Simulation summary

formula  symmetry  system  method  result
Pb$_{2}$SiGe$_{3}$  No. 156  -  MS0  average DOS within approximately ±0.2 eV of the Fermi level 0.112 states/eV per atom
PtRh$_{2}$ScB  No. 123  -  rev-vdW-DF2  average DOS within approximately ±0.2 eV of the Fermi level 0.062 states/eV per atom; Voigt–Reuss–Hill shear modulus 87.94 GPa; modulus of elasticity (Hill average) 231.2 GPa; elastic modulus C$_{11}$ 366.7 GPa; elastic modulus C$_{12}$ 131.3 GPa; elastic modulus C$_{13}$ 115.6 GPa
Sc3ZrCu2  P4/mmm  +2.4% biaxial strain in the (001) plane  AM05  average DOS within approximately ±0.2 eV of the Fermi level 0.916 states/eV per atom; average in-plane stress (σ$_{xx}$ + σ$_{yy}$)/2 (tensile > 0) 3.103 GPa
Rh$_{3}$Ru$_{3}$MoW  No. 38  -  GGA-PBEsol  average DOS within approximately ±0.2 eV of the Fermi level 0.615 states/eV per atom; Voigt–Reuss–Hill shear modulus 186.7 GPa; modulus of elasticity (Hill average) 470.2 GPa; Hill-averaged Poisson ratio 0.260; longitudinal acoustic velocity (polycrystalline average) 6.547 km s⁻¹; transverse wave speed c$_{T}$ in a polycrystalline solid 3.730 km s⁻¹